Simulation summary

We ran PET-OMAD-S (machine-learned potential) on AsBrMg$_{2}$ in #160 (at 2 GPa) and found that its lowest zone-centre optic mode frequency (negative when imaginary) is 46.80 cm^-1.

When a sheet of Ga2SeS (+3% biaxial strain in its plane) is calculated with PET-OMAD-S (machine-learned potential), the lowest zone-centre optic mode frequency (negative when imaginary) is 58.96 cm^-1.

When hafnium titanium chromium nitride (HfTi$_{2}$Cr$_{2}$N$_{5}$) in #160 is calculated with SevenNet-l3i5 (machine-learned potential), the lowest zone-centre optic mode frequency (negative when imaginary) is 34.15 cm^-1.

We ran rev-vdW-DF2 on tantalum molybdenum selenide (TaMoSe$_{4}$) in #187 and found that its lowest zone-centre optic mode frequency (negative when imaginary) is 19.40 cm^-1.